Computed values

1. Zn2GeSiP4 (I-4): r2SCAN K_0 89 GPa
2. Ca2GeO4 (Cmc21): r²SCAN0 formation energy from the elements -2.64 eV atom⁻¹
3. LuMn6Ge6 (P6/mmm): r2SCAN formation energy from the elements -0.29 eV atom⁻¹
4. Co7Ni3 (Amm2): r2SCAN modulus of rigidity 104 GPa, Young's modulus (Y) 269 GPa
5. Ti6SnSb (Pm-3): r2SCAN modulus of rigidity 61 GPa, Young's modulus (Y) 155 GPa
6. Na2Ni3O5 (P-1), temperature: 300: Boltzmann equation in r²SCAN+U (remark: without scattering by electrons or spins) r2SCAN+U direction-averaged lattice thermal conductivity κ_L at 300 K 3.84 W/m·K, lattice thermal conductivity along the least conductive direction at 300 K (BTE, r2SCAN+U) 3.03 W/m·K, κ_L,max/κ_L,min at 300 K from the r²SCAN+U phonon BTE 1.48
7. Sc3As2S (Immm): isotropic Eliashberg theory in r²SCAN superconducting T_c within the isotropic approximation to Eliashberg theory 0.0 K
8. AlCl3 (C2/m): AMSET (on r²SCAN's bands) electron mobility (μ_e) in the PD 13.9 cm²/Vs, hole mobility in the photodiode 6.1 cm²/Vs
9. MnAlSnO5 (Pnnm): r²SCAN+U ρ 4.28 g/cm3, energy above the convex hull of competing phases 172 meV atom⁻¹
10. Ag5Au4Sn (P-1), (02-1) surface: r2SCAN γ_surf 0.83 J m⁻²
11. SrCu2Si2 (I4/mmm): r2SCAN total magnetic moment per atom 0.00 μB per atom
12. (110)-oriented Cu2BeGeS4 surface (I-42m): r2SCAN (remark: may be polar) γ_surf 0.58 J m⁻²
13. Ba4Hf3TiO12 (P4/mmm): r2SCAN formation energy from the elements -3.58 eV atom⁻¹
14. Li5Cr2V3O10 (P-1): r²SCAN+U modulus of rigidity 94 GPa, Young's modulus (Y) 230 GPa
15. MoAs (P-6m2): phonons alone in r²SCAN, at 300 K electron λ_mfp (300 K, r2SCAN, any SOC correction applied) 9.3 nm, r2SCAN electron-phonon resistivity at 300 K, SOC-corrected where applicable 14.51 micro-ohm cm
16. Ca3Zr2O7 (Cmcm): HSE06 theoretical min. direct gap 5.05 eV
17. (11-29)-oriented Ca3Mg2Ni13 surface (R-3m): r²SCAN+rVV10 γ_surf 1.79 J m⁻²
18. Mn2B3 (Cmcm): r2SCAN average volume per atom 8.2 Å3/atom
19. In2VO5 (Pna21): Boltzmann equation in the hybrid HSE06 (remark: without scattering by spins, k-mesh untested) HSE06 Boltzmann-transport lattice thermal conductivity anisotropy (highest/lowest direction) at 300 K 1.35, phonon thermal conductivity κ_ph in the direction where it is lowest, from the Boltzmann equation with HSE06 at 300 K 3.96 W/m·K, mean phonon thermal conductivity at 300 K from Boltzmann transport with the HSE06 hybrid functional 4.78 W/m·K, directionally averaged HSE06 κ_L at 300 K with 50 nm grains 2.8 W/m·K
20. HfTiSb (Pnma): r2SCAN chroma 3, L* value 74, CIE a* 2, CIELAB yellow-blue coordinate b* 2, minimum plasma energy over polarizations 1.39 eV, intermediate principal plasma energy normalized to the largest 0.88
21. MgCdSe2 (Pna21), temperature: 300, bands: hse06, carriers: holes, doping: 19: AMSET without the carriers' screening of phonons (r²SCAN's bands fitted to HSE06's, with spin-orbit coupling) AMSET hole drift mobility at T = 300 K 12 cm²/Vs, second-best-axis μ_p at 300 K computed with AMSET 12 cm²/Vs, relative contribution of polar optical phonons to hole scattering in the pure crystal at 300 K 92 %, hole POP scattering rate at 300 K (undoped crystal) 111.5 per ps, μ_p from AMSET at 300 K and 10¹⁹ holes/cm³ 9 cm²/Vs, p-type conductivity at p = 10¹⁹ cm⁻³ and 300 K (AMSET) 14 S/cm
22. CsSbSe2 (P21/c), (100) surface: r²SCAN+rVV10 valence band maximum below the vacuum level 4.76 eV
23. Ru3Sn7 (Im-3m): r2SCAN modulus of rigidity 36 GPa, Young's modulus (Y) 98 GPa
24. Ba3ZnO4 (R-3c): r²SCANh average volume per atom 18.6 Å3/atom